Computed values

Within r2SCAN+rVV10, PbCl3F4 (P-1, #2) is found to have a density of states at the Fermi level of 0.19 per eV per atom.

Within r2SCAN, Zr6NbRh2 (C2/m, #12) is found to have a formation energy of -0.3 eV per atom.